bilayer of a-HfO2 on top of a-InGa3Zn2O8, model's 2 Hf atoms bonded to five O in the amorphous HfO2 in a stack; PBEsol on HSE06 geometries (remark: atoms' shifts narrowly missed their lab check; one small model of the interface; the frozen core made Hf's shifts 21% too large in test molecules); site-averaged Hf 4f XPS binding energy shift from the mean peak position inside the amorphous HfO2 (initial-state approximation) -0.12 eV; lowest initial-state contribution to the hafnium 4f chemical shift from the mean peak position inside the amorphous HfO2 -0.16 eV; highest Hf 4f core-level BE shift excluding final-state effects, referenced to the mean line inside the amorphous HfO2 -0.08 eV
a-HfO2/ML-MoS2, model's 2 Hf atoms bonded to five O in the amorphous HfO2 in a stack; PBEsol on HSE06+D3(BJ) geometries (remark: atoms' shifts narrowly missed their lab check; one small model of the interface; the frozen core made Hf's shifts 21% too large in test molecules); site-averaged Hf 4f XPS binding energy shift from the mean peak position inside the amorphous HfO2 (initial-state approximation) -0.28 eV; lowest initial-state contribution to the hafnium 4f chemical shift from the mean peak position inside the amorphous HfO2 -0.37 eV; highest Hf 4f core-level BE shift excluding final-state effects, referenced to the mean line inside the amorphous HfO2 -0.18 eV
monoclinic HfO2(010) between TiN(001) electrodes with 7.5 more O per nm², model's 8 Hf atoms bonded to six O in the monoclinic HfO2(010) in a stack; PBEsol on r2SCAN geometries (remark: atoms' shifts narrowly missed their lab check; one small model of the interface; the shift's zero is unsure by a few tenths of an eV; the frozen core made Hf's shifts 21% too large in test molecules); mean Hf 4f binding energy shift in the initial-state approximation with respect to the average line position in monoclinic HfO2(010) at 3 to 5.5 Å from the metal -0.13 eV; lowest value of the initial-state contribution to the Hf 4f binding energy shift, measured from the mean line in monoclinic HfO2(010) at a distance of 3 to 5.5 Å from the metal -0.17 eV; upper end of the range of initial-state hafnium 4f XPS shifts from the mean peak position in monoclinic HfO2(010) at a distance of 3 to 5.5 Å from the metal -0.09 eV
amorphous HfO2 between Ti3AlC(001) electrodes, model's 3 Hf atoms bonded to five O, one Al and one Ti in the amorphous HfO2 in a stack; PBEsol on r2SCAN geometries (remark: atoms' shifts narrowly missed their lab check; one small model of the interface; the stack's own moments are left out; the shift's zero is unsure by a few tenths of an eV; the frozen core made Hf's shifts 21% too large in test molecules); mean Hf 4f binding energy shift in the initial-state approximation, relative to the average binding energy in amorphous HfO2 at 3–5.5 Å from the metal -0.97 eV; Hf 4f ΔBE (initial state, min) vs. the a-HfO2 average at 3–5.5 Å from the metal -1.25 eV; maximum initial-state Hf 4f core-level shift relative to the mean line in amorphous HfO2 3 to 5.5 Å from the metal -0.72 eV
bilayer model 2 of a-HfO2 on top of a-SiO2, model's 20 Hf atoms bonded to six O in the amorphous HfO2 in a stack; PBEsol on HSE06 geometries (remark: atoms' shifts narrowly missed their lab check; one small model of the interface; the frozen core made Hf's shifts 21% too large in test molecules); site-averaged Hf 4f XPS binding energy shift from the mean peak position inside the amorphous HfO2 (initial-state approximation) -0.02 eV; lowest initial-state contribution to the hafnium 4f chemical shift from the mean peak position inside the amorphous HfO2 -0.63 eV; highest Hf 4f core-level BE shift excluding final-state effects, referenced to the mean line inside the amorphous HfO2 0.42 eV
amorphous HfO2 between TaN(001) electrodes with 4.8 more O per nm², model's 7 Hf atoms bonded to eight O in the amorphous HfO2 in a stack; PBEsol on r2SCAN geometries (remark: atoms' shifts narrowly missed their lab check; one small model of the interface; the stack has a lower, rebuilt form; the shift's zero is unsure by a few tenths of an eV; the frozen core made Hf's shifts 21% too large in test molecules); mean Hf 4f binding energy shift in the initial-state approximation, relative to the average binding energy in amorphous HfO2 at 3–5.5 Å from the metal -0.02 eV; Hf 4f ΔBE (initial state, min) vs. the a-HfO2 average at 3–5.5 Å from the metal -0.33 eV; maximum initial-state Hf 4f core-level shift relative to the mean line in amorphous HfO2 3 to 5.5 Å from the metal 0.30 eV
bilayer of a-HfO2 on top of a-InGaZn4O7, model's 4 Hf atoms bonded to eight O in the amorphous HfO2 in a stack; PBEsol on HSE06 geometries (remark: atoms' shifts narrowly missed their lab check; one small model of the interface; the frozen core made Hf's shifts 21% too large in test molecules); site-averaged Hf 4f XPS binding energy shift from the mean peak position inside the amorphous HfO2 (initial-state approximation) 0.01 eV; lowest initial-state contribution to the hafnium 4f chemical shift from the mean peak position inside the amorphous HfO2 -0.25 eV; highest Hf 4f core-level BE shift excluding final-state effects, referenced to the mean line inside the amorphous HfO2 0.35 eV
TiN(111)/Hf0.5Zr0.5O2 (orthorhombic)/TiN(111) + 5.6 O/nm², model's 35 Hf atoms bonded to seven O in the orthorhombic Hf0.5Zr0.5O2 in a stack; PBEsol on r2SCAN geometries (remark: atoms' shifts narrowly missed their lab check; one small model of the interface; the oxide has a head-to-head domain wall; the shift's zero is unsure by a few tenths of an eV; the frozen core made Hf's shifts 21% too large in test molecules); mean initial-state Hf 4f binding-energy shift (relative to the mean line 3 to 5.5 Å from the metal in the orthorhombic Hf0.5Zr0.5O2) 0.11 eV; lowest initial-state Hf 4f binding-energy shift (relative to the mean line 3 to 5.5 Å from the metal in the orthorhombic Hf0.5Zr0.5O2) -0.21 eV; highest initial-state Hf 4f binding-energy shift (relative to the mean line 3 to 5.5 Å from the metal in the orthorhombic Hf0.5Zr0.5O2) 0.45 eV
m-HfO2(001) between two TaC(001) contacts, model's 3 Hf atoms bonded to six O and one C in the monoclinic HfO2(001) in a stack; PBEsol on r2SCAN geometries (remark: atoms' shifts narrowly missed their lab check; one small model of the interface; the shift's zero is unsure by a few tenths of an eV; the frozen core made Hf's shifts 21% too large in test molecules); mean Hf 4f binding energy shift in the initial-state approximation with respect to the average line position in monoclinic HfO2(001) at 3 to 5.5 Å from the metal 0.14 eV; lowest value of the initial-state contribution to the Hf 4f binding energy shift, measured from the mean line in monoclinic HfO2(001) at a distance of 3 to 5.5 Å from the metal 0.06 eV; upper end of the range of initial-state hafnium 4f XPS shifts from the mean peak position in monoclinic HfO2(001) at a distance of 3 to 5.5 Å from the metal 0.28 eV